First-principles data

formula, symmetry, system, method, remark, largest spin moment on one atom [μB]
MgV2O6, C2/m, "neutral Mg interstitial, 27-atom cell", DD-r²SCANH, doubtful: the result may have an error that comes from the set-up or the analysis, 0.795